formula, space group, theory, formation enthalpy [eV per atom]
In2C3N6, "R-3c, #167", PBEsol, 0.02